First-principles data

Calculations on Fe2O4Y in C2/m, monoclinic with r²SCAN yield a lattice parameter a of 5.974 Å, a unit-cell edge length b of 3.504 Å and a lattice parameter c of 8.534 Å.
Calculations on a neutral interstitial hydrogen atom (H(i)) in InNSc2Y in P4/mmm, tetragonal (30-atom cell, from the pure elements) with PET-OMat-S (machine-learned potential) yield a formation energy E_f of 0.0 eV.
Calculations on lithium at the gallium position (LiGa) in BaGaZn in P-6m2, hexagonal (1 in 8) with r²SCAN yield a D(E) averaged from about 0.4 eV below to about 0.4 eV above EF of 0.761 states/eV per atom.
Calculations on the (100) surface plane of B19 MoRh in Pmma, orthorhombic (11.0 Å film) with r²SCAN yield a theoretical band gap of 0.0 eV. Measurements on bulk MoRh (phase not stated) find a band gap of 0 eV (a metal, no gap).
With r²SCAN+SOC, we obtain for the (100) surface plane of Si2WZr2 in P4/mbm, tetragonal (10.0 Å film) a surface energy per unit area of 2.7 J/m^2.
Calculations on selenium at the antimony position (SeSb) (site 1 of 4) in AlAs2In3Sb2 in Cm, monoclinic (1 in 8) with r²SCAN+D3(BJ)-ATM (remark: doubtful: it includes the strain energy of another functional's geometry) yield a substitutional energy of -0.3 eV.
Calculations on Ga2Pt2SnY2 in P1, triclinic with PET-MAD-S 1.6 (machine-learned potential) yield an enthalpy of formation of -1.0 eV per atom.
With DFT-LDA, we obtain for the (100) surface of KHI2 in I4/mcm (11.8 Å film) (remark: doubtful: it includes the strain energy of another functional's geometry) a surface energy per unit area of 0.2 J/m^2.
With OFR2, we obtain for CPZr3 in Cmcm, orthorhombic a theoretical band gap of 0.0 eV.
With r²SCAN+D3(BJ), we obtain for an ultrathin sheet of S8Sn2TiV in P2/m, monoclinic (2 layers) a magnetic moment per atom of 0.1 μ_B/atom.
Calculations on HgAlGa3Sb4Te in Pm with r²SCAN yield a volume per atom of 30 Å³/atom.
With r²SCAN, we obtain for the (11-20) surface plane of AsOYZn in R-3m, rhombohedral (9.8 Å film) a surface energy per unit area of 0.9 J/m^2.